| formula | symmetry | system | method | mean distance to the nearest neighbour [Å] | distance between the film's outermost nuclei [Å] | shortest distance between two atoms [Å] |
|---|---|---|---|---|---|---|
| RhSi | P21/c | (001) surface, 7.7 Å film | DFT-PBE | 2.415 | 5.661 | 2.394 |
| CdZnNBr | R3m | (11-20) surface, 5.2 Å film | DFT-PBE | 2.107 | 8.359 | 1.886 |
| BaGa2As2(010) surface | P21/c | 9.9 Å film | DFT-PBEsol | 2.574 | 8.031 | 2.321 |
| YNbO4 (yttrium orthoniobate) | P2/c | (001) surface plane, 8.0 Å film | DFT-PBE | 1.938 | 7.295 | 1.827 |
| Ge2TeSe | R3m | (11-20) surface, 4.0 Å film | DFT-PBEsol | 2.640 | 2.361 | 2.560 |
| LaY(11-20) surface | P-6m2 | 9.0 Å film | DFT-PBEsol | 3.502 | 7.276 | 3.491 |
| CdZrN2(10-10) surface | R-3m | 3.8 Å film | DFT-PBEsol | 2.136 | 3.210 | 2.031 |
| WP (tungsten monophosphide) | I41md | (100) surface plane, 8.0 Å film | DFT-PBEsol | 2.389 | 6.704 | 2.234 |